- CsGeSbI₆ [P312]: PBE0 lowest optical phonon at the zone centre (negative if imaginary) -36.25 cm⁻¹
- stannite Ag₂CdSnSe₄, +4.5% (110) biaxial strain, out-of-plane dimension fixed: PET-OMat-S (machine-learned potential) lowest optical phonon at the zone centre (negative if imaginary) 33.35 cm⁻¹
- GaAl₇P₈ [P3m1]: r2SCAN lowest optical phonon at the zone centre (negative if imaginary) 47.47 cm⁻¹, mean lattice thermal conductivity at 300 K 57.77 W/(m K), lattice thermal conductivity across the c axis at 300 K 69.41 W/(m K), lattice thermal conductivity along the c axis at 300 K 34.48 W/(m K), mean lattice thermal conductivity at 300 K with a single isotope of each element 58.24 W/(m K)
- SrGaInS₄ [P4/nbm]: PBEsol lowest optical phonon at the zone centre (negative if imaginary) 52.15 cm⁻¹, mean electronic relative permittivity 5.858, long-wavelength refractive index (mean over directions) 2.420, birefringence (extraordinary less ordinary index) 0.317
- KSrRhF6 [P312], +1% biaxial strain in the (11-20) plane: r2SCAN lowest optical phonon at the zone centre (negative if imaginary) -54.77 cm⁻¹, mean electronic relative permittivity 2.273, long-wavelength refractive index (mean over directions) 1.508
- CaAgGe [P6₃/mmc]: MACE-MPA-0 (machine-learned potential) lowest optical phonon at the zone centre (negative if imaginary) 18.88 cm⁻¹
- RuRhNiAl₃ [P4mm]: SevenNet-l3i5 (machine-learned potential) lowest optical phonon at the zone centre (negative if imaginary) 90.15 cm⁻¹
- Sr₂BiF₂ [I4/mmm]: r2SCAN lowest optical phonon at the zone centre (negative if imaginary) 71.26 cm⁻¹